HSE06 + spin-orbit coupling gives the InGaAs (In fraction 0.5)/In0.4375Al0.3125Ga0.25As heterojunction, (001) orientation, at the in-plane lattice constant of InP a CBM of the second layer relative to the first layer of 0.299 eV, a VBM of the first layer relative to the second layer of 0.143 eV, a calculated E_g(first layer) of 0.652 eV and a calculated E_g(second layer) of 1.09 eV.

HSE06 + spin-orbit coupling gives the InGaAs (In fraction 0.75)/In0.1875Al0.8125As0.5Sb0.5 heterojunction, (001) orientation, at the in-plane lattice constant of In0.75Al0.25As a CBM of the second layer relative to the first layer of 1.15 eV, a VBM of the first layer relative to the second layer of -0.0157 eV, a calculated E_g(first layer) of 0.415 eV and a calculated E_g(second layer) of 1.55 eV.